## GeHfN<sub>4</sub>O<sub>2</sub>Si<sub>2</sub> (space group P1)
GGA-PBE results
remark: doubtful: it includes the strain energy of another functional's geometry
heat of formation: -1.4 eV/atom

## Fe<sub>2</sub>NiSe<sub>3</sub> (space group P2<sub>1</sub>/m)
DFT-LDA results
magnetic moment: 0.0 μB per atom

## (001)-oriented MnP-type NiSi surface, 11.0 Å thick film
r2SCAN+rVV10 results
vacuum work function: 4.5 eV
experiment: NiSi (Pnma): work function 4.82 eV

## Al<sub>2</sub>As<sub>2</sub>GaP (space group Imm2)
HSE results
theoretical lowest direct band-gap energy E<sub>dir</sub>: 2.408 eV

## (11-20)-oriented ilmenite-type LiO<sub>3</sub>Ta surface, 7.9 Å thick film
GGA-PBE results
electron affinity χ: 2.8 eV

## CoGe<sub>5</sub>Ni<sub>2</sub>Si (space group Imm2)
MACE-MPA-0 (machine-learned potential) results
V/N: 15 A^3/atom

## (010)-oriented Al<sub>2</sub>B<sub>3</sub>P<sub>5</sub> surface (space group Cm), 5.1 Å thick film
DFT-LDA results
remark: doubtful: it includes the strain energy of another functional's geometry
surface energy σ: 1.3 J/m^2

## (100)-oriented Co<sub>2</sub>GeSi surface (space group P2<sub>1</sub>), 18.1 Å thick film
GGA-PBE results
vacuum work function: 4.5 eV

## AuW (space group Pm-3m)
SevenNet-l3i5 (machine-learned potential) results
remark: doubtful: the cell and its end members may not have kept one structure
mixing energy relative to W and Au in the Im-3m structure: 648.2 meV atom⁻¹

## Ag<sub>3</sub>Au (space group P6<sub>3</sub>/mmc)
PET-OMat-S (machine-learned potential) results
V/N: 18 A^3/atom

## BaSi, (001) slab, ~10 Å thick, outermost Ba replaced by Sr
GGA-PBE results
density of states N(E) averaged over approximately E<sub>F</sub> ± 0.2 eV: 0.572 states/eV per atom

## Au<sub>3</sub>Mg<sub>2</sub> (space group P-3m1), neutral point defect V<sub>Mg</sub>, 30-atom supercell
r²SCAN results
average outward breathing displacement of the defect's nearest neighbours: -0.054 angstrom
maximum change in position of a host atom: 0.428 angstrom

## (11-20)-oriented Al<sub>5</sub>As<sub>3</sub>P<sub>2</sub> surface (space group R3m), 6.0 Å thick film
rSCAN results
theoretical band-gap energy: 0.6 eV

## (110)-oriented ClFLi<sub>2</sub> surface (space group P4/mmm), 11.9 Å thick film
PBEsol+D3(BJ) results
remark: doubtful: the cells may differ in a second way, such as a distortion that only some of them made, so their differences needn't come from the stated change
electron affinity χ: 0.5 eV

## AlN<sub>3</sub>ScY (space group P1), point defect Zr<sub>Sc</sub> (site 2 of 2), 1 in every 4 substituted
r²SCAN results
unit-cell edge length a: 3.178 angstrom
unit cell dimension b: 5.533 angstrom
cell parameter along the c axis: 8.425 angstrom
average of the 6 shortest interatomic distances from the doping site: 2.259 angstrom
change in cell volume per atom: 0.299 %

## (001)-oriented AgCu<sub>6</sub> surface (space group C2/m), 11.5 Å thick film
DFT-LDA results
density of states N(E) averaged over approximately E<sub>F</sub> ± 0.2 eV: 0.267 states/eV per atom

## HfVGe (space group I4/mmm), (001) surface, 21.6 Å film
GGA-PBE results
density of states N(E) averaged over approximately E<sub>F</sub> ± 0.2 eV: 0.649 states/eV per atom

## Ba<sub>4</sub>O<sub>3</sub>S (space group Pm-3m)
MACE-MPA-0 (machine-learned potential) results
V/N: 25 A^3/atom

## (11-20)-oriented AlGaInP<sub>3</sub> surface (space group P3m1), 5.9 Å thick film
GGA-PBE results
electron affinity χ: 4.9 eV

## Pt<sub>3</sub>S<sub>4</sub>Se<sub>2</sub> (space group P-3m1), point defect Bi<sub>Pt</sub> (next to 3 S and 3 Se), 16.7% Bi-doped
rVV10 results
unit-cell edge length a: 3.714 angstrom
cell parameter along the c axis: 15.71 angstrom
average of the 6 shortest interatomic distances from the doping site: 2.858 angstrom
change in cell volume per atom: 3.960 %

## GaInP<sub>2</sub> (space group Pmn2<sub>1</sub>)
HSE results
theoretical width of the largest electronic gap close to E<sub>F</sub>: 1.838 eV
theoretical energy gap between occupied and unoccupied states: 1.838 eV
experiment: GaInP2 (phase not stated): band gap 1.8 eV

## Ga<sub>2</sub>InK (space group Fm-3m)
MACE-MPA-0 (machine-learned potential) results
ν<sub>VRH</sub>: 0.398
v<sub>L</sub> (polycrystal): 2.570 km/s
speed of sound (shear waves, polycrystal): 1.059 km/s
Θ<sub>D</sub> (elastic): 121.8 K

## (10-10)-oriented C<sub>2</sub>TaV surface (space group R-3m), 4.4 Å thick film
rev-vdW-DF2 results
vacuum work function: 4.3 eV

## PtS<sub>2</sub> (space group P-3m1)
optB88-vdW results
remark: doubtful: it relaxed to a cell whose proportions differ from the given one's by over 8%
electron effective mass m*: 0.30 mₑ

## Ge<sub>9</sub>Si (space group Cm), neutral point defect V<sub>Ge</sub> (site 5 of 9), supercell of 30 atoms, under silicon-rich conditions
PET-OMat-S (machine-learned potential) results
formation energy E<sub>f</sub>: 2.4 eV

## Ta2O5 (space group Pmmn), (010) surface, 19.7 Å film
GGA-PBE results
surface energy σ: 0.6 J/m^2

## MoO<sub>8</sub>Si<sub>2</sub>W (space group Immm)
GGA-PBE results
magnetic moment: 0.0 μB per atom

## N<sub>4</sub>Nb<sub>3</sub>Ta (space group P-6m2)
GGA-PBE results
density of states N(E) averaged over approximately E<sub>F</sub> ± 0.4 eV: 0.195 states/eV per atom

## (001)-oriented beta-tin Si surface, 7.2 Å thick film
r²SCAN results
vacuum work function: 4.5 eV
experiment: Si (Fd-3m): work function 4.85 eV (single crystal, (001) face, 2x1 reconstructed clean surface)

## (11-20)-oriented C<sub>2</sub>GeSi<sub>2</sub>Sn surface (space group P3m1), 3.5 Å thick film
GGA-PBE results
ionization potential: 4.6 eV

## rock-salt PbTe
GGA-PBE results
highest Γ-point phonon frequency of the simulation cell: 69.99 cm-1

## AsLi<sub>2</sub>PZn<sub>2</sub> (space group P-4m2)
GGA-PBE results
V/N: 17 A^3/atom